{"compound": "Ru(cyclo[CH2CHCHCHCHCH])(CO)3 adsorbed on Ru(0001) precovered with 10.1 O per nm²", "system": "simulation cell of 1.59 nm² in the surface plane", "method": "rev-vdW-DF2", "shortest bond from adsorbate Ru to surface Ru [Å]": 2.70, "nearest-neighbour C_ads–Ru_surf distance [Å]": 1.97, "max. C-C bond length (adsorbate) [Å]": 1.47, "maximum Ru–C bond distance in the adsorbate [Å]": 2.51, "d_Ru–H of the adsorbed species [Å]": 1.81, "d_C–H of the adsorbed species [Å]": 1.30}
{"compound": "Si(111), with one H on each top Si atom", "system": "etch step I(g) → I (on the site's own Ge), with the surface's Ge-I parted (the first reaction of I• near the Ge-Si back bond of (*Si)GeI3), 1.15 nm² cell", "method": "rev-vdW-DF2//r²SCAN+rVV10", "remark": "r2SCAN+rVV10 missed its lab check on barriers; a barrierless path may exist; another bond may react more easily; semilocal DFT tends to lower or remove radicals' barriers", "reaction barrier with respect to the adsorbed reactant [eV]": 0.59, "Eb,rev [eV]": 0.61}
{"compound": "gas-phase electron-impact dissociative ionization SOI2 + e⁻ → I⁺ + SOI + 2e⁻", "method": "B2GP-PLYP-D3(BJ)//ωB97X-D3(BJ)", "remark": "not checked against measurements", "reaction threshold energy from thermochemistry at 0 K [eV]": 11.32}
{"compound": "InGaZnO4 in the amorphous phase", "system": "O atom (neighbours Ga at 1.99 Å (which has 5 O), In at 2.12 Å (6 O), In at 2.19 Å (6 O), In at 2.19 Å (6 O)), melt-quench model no. 6, without defects, 1 eV smearing, energy calibration from the experimental ZnO peak position", "method": "LAK with a full core hole on r²SCAN geometries", "remark": "not checked against measurements; a learned potential made the glass", "absolute height of the 1st of 3 peaks in the oxygen K-edge absorption spectrum [Mb]": 1.24, "O K-edge XAS peak cross-section (peak 2 of 3) [Mb]": 0.74, "photoabsorption cross-section σ at the 3rd of 3 O K-edge peaks [Mb]": 0.73}
{"compound": "(101) surface of α-cristobalite SiO2 with a single-silanol density of 4.9 nm⁻²", "system": "Hf atom (in Br2HHfO; bonded to O and 2 Br, and to 2 O of the surface) of the adsorbed product of the step O-HfBr3* + H2O → O-HfBr2(OH)* + HBr (earlier: HfBr4 binds at O-H and loses Br as HBr), coverage 0.61 × 10¹⁴ cm⁻²", "method": "r²SCAN on r²SCAN+rVV10 geometries", "remark": "the product may have lower forms", "Bader charge on Hf in the ground state [e]": 2.46, "q_Bader(Hf) with the core hole (hole charge included) [e]": 2.50, "increase in the adsorbate's Bader electron population with the core hole (an overestimate of the charge transfer)": 0.27}
{"compound": "dissociation of WOF4(AsH3) into WF4(AsH3) and O in the gas phase", "method": "PBE0-D3(BJ)//ωB97X-D3(BJ)", "remark": "not checked against measurements", "energy required to break the bond at T = 0 K [eV]": 7.00}
{"compound": "amorphous In-Ga-Zn oxide (In:Ga:Zn = 1:1:4)", "system": "Ga atom (bonded to 4 O; 3.73 Å from the defect) at an O vacancy holding one H (charge -1; as H on metal; the missing O was bonded to 1 In and 2 Zn; nearest metals Zn at 1.9 Å, Zn at 1.9 Å, In at 2.5 Å, Zn at 3.0 Å and Ga at 3.1 Å)", "method": "LAK on r²SCAN geometries", "remark": "such values missed their lab check; a learned potential made the glass; metals trap two of the electrons, and in HSE06 such forms are almost never as stable as charge +1; includes a lasting rearrangement of the glass", "⁷¹Ga NMR quadrupolar coupling parameter C_Q [MHz]": -13.6}
{"compound": "gaseous Te(SiMe3)Cl⁻", "system": "doublet, anion of: chloro(trimethylsilyl)tellurium", "method": "ωB97X-D3(BJ)", "energy of zero-point vibrations [eV]": 3.067}
{"compound": "bare monoclinic HfO2(-111)", "system": "ordered monolayer of the thiol C12H23F3S (R-SH → RS* + H*, R = 12,12,12-trifluorododecyl, H* on a surface anion), 2.29 molecules per nm², 1 per cell", "method": "rev-vdW-DF2", "remark": "this kind of calculation missed its lab check; such changes were mostly too negative", "change in work function after coating, taken as the vacuum-level step with band bending neglected [eV]": -0.44}
{"compound": "gas-phase dissociative electron attachment e⁻ + HiPr-amd → (CH3)2CHNC(CH3)NH⁻ + iPr", "system": "parent molecule: N,N'-diisopropylacetamidine", "method": "PBE0-D3(BJ)//ωB97X-D3(BJ)", "remark": "not checked against measurements", "reaction threshold energy from thermochemistry at 0 K [eV]": 1.39}
{"compound": "fcc Cu(110) surface with an added Cu layer whose lattice sites are randomly filled to a coverage of 0.75 ML", "system": "averaged over 2 configurations, surface cell area 108 Å²", "method": "r2SCAN meta-GGA", "remark": "not checked against measurements", "k∥-conserving fraction of electron reflection": 0.67, "fraction of electrons undergoing interband reflection": 0.00}
{"compound": "gaseous CoCl2(NMe3)", "system": "name: dichloro(trimethylamine)cobalt", "method": "binary-encounter-Bethe (BEB) theory on Hartree-Fock orbitals with an ωB97M-V threshold", "remark": "not checked against measurements; Hartree-Fock's electronic state may differ from DFT's", "maximum total ionisation cross section by electron impact [Å²]": 18.7, "electron energy at the peak of the ionisation cross section [eV]": 78}
{"compound": "cyclo[CH(O)CHCHCHCHCH](ad) → C6H6(ad) + O(ad) on molybdenum (110)", "method": "RPBE//rev-vdW-DF2", "forward barrier Ea,fwd, referenced to the adsorbed reactant [eV]": 0.26}
{"compound": "gas-phase reaction InCl(OH)2⁻ → InCl(OH)⁻ + OH", "method": "ωB97M-V//ωB97X-D3(BJ)", "remark": "not checked against measurements", "dissociation energy D_0 [eV]": 2.27}
{"compound": "clean InP(110)", "system": "reaction Be (adatom) + In (top layer) → Be (top layer) + In (adatom) (incorporation of an adatom), 1.47 nm² cell", "method": "rev-vdW-DF2//r²SCAN+rVV10", "remark": "not checked against measurements", "incorporation energy (negative if favourable) [eV]": -1.82}
{"compound": "a regular Hf-O bond near the interface of amorphous HfO2 on amorphous InGaZn4O7", "system": "0.9 Å into the amorphous HfO2 from interface 1, total charge 0, reaction: Hf-O + H2 → Hf-H + H-O", "method": "r²SCAN+rVV10", "remark": "one path at one site in one model; not checked against measurements", "ETS − E(site⁰) − E(H2, gas) [eV]": 1.16, "final-state energy, EFS, with the bare neutral site and H2 in the gas phase as the energy zero [eV]": 0.34}
{"compound": "reaction AlH3(N(CH3)3)* → AlH3* + N(CH3)3* on Al/Sc-terminated Al3Sc(111) precovered with 10.3 Sc per nm²", "system": "simulation cell of 1.16 nm² in the surface plane", "method": "optB88-vdW//rev-vdW-DF2", "remark": "the same calculation in rev-vdW-DF2 missed its lab check on clean surfaces' barriers; it may split as it lands; further bonds break past the saddle", "forward barrier Ea,fwd, referenced to the adsorbed reactant [eV]": 0.55}
{"compound": "ZrSiO4", "space_group": "I4_1/amd", "system": "Y-for-Zr substitution, energetically preferred configuration in each charge state", "method": "HSEsol", "remark": "not checked against measurements", "relaxation volume ΔV_rel of the 0 charge state [Å^3]": 8.9}
{"compound": "WO2Cl adsorbed on the W (110) facet", "method": "optB88-vdW//rev-vdW-DF2", "remark": "the same calculation in rev-vdW-DF2 missed its lab check on binding energies", "Gibbs free energy change on adsorption (harmonic) at 200 °C and 10 Pa [eV]": -3.80, "Gibbs free energy change on adsorption (harmonic) at 300 °C and 10 Pa [eV]": -3.51, "Gibbs free energy change on adsorption (harmonic) at 400 °C and 10 Pa [eV]": -3.21}
{"compound": "Cu solute at the Σ7(321)[-111] STGB of fcc Rh", "system": "Γ = 1/0.81 atoms/nm²", "method": "r2SCAN meta-GGA", "remark": "not checked against measurements; the host has moments that may be an artifact", "E(solute at its most stable site on either fracture surface) − E(solute on a substitutional site in bulk Rh) [eV]": -0.73}
{"compound": "wurtzite AlN doped with 33.3% In on the cation sites", "system": "(0001) growth plane, +2% biaxial strain, disorder represented by a single quasi-random Al32In16N48 supercell", "method": "r²SCAN+rVV10", "remark": "the same calculation in HSE06 missed its lab check", "computed VBM–CBM gap (counting any defect levels) [eV]": 2.28}
{"compound": "the reaction Ti(HI)NI3* → TiNI3* + HI* on N/Ti-terminated TiN(100)", "method": "RPBE//rev-vdW-DF2", "remark": "no saddle was found on the path; the top lies below the separated reactants or products", "Ea along the proposed path (from the adsorbed reactant) [eV]": -0.09}
{"compound": "Cl–Ti pair (neutral atoms, isolated)", "system": "CM-frame energies, classical scattering off the repulsive wall of the lowest electronic state found", "method": "scalar-relativistic CCSD(T)", "remark": "not checked against measurements; less sure, as one determinant describes the pair poorly", "momentum-transfer cross section at 100 eV [Å²]": 3.30, "momentum-transfer cross section at 300 eV [Å²]": 1.94, "momentum-transfer cross section at 1000 eV [Å²]": 0.917, "momentum-transfer cross section at 3000 eV [Å²]": 0.406}
{"compound": "[NbO(C2O4)(OH)2(H2O)]⁻ anion in water", "system": "distorted octahedral, singlet, ligand bound by 2 carboxyl O; ligand, in any protonation state: oxalate", "method": "B3LYP-D4/C-PCM with no outer waters", "highest harmonic vibrational frequency [cm^-1]": 3834}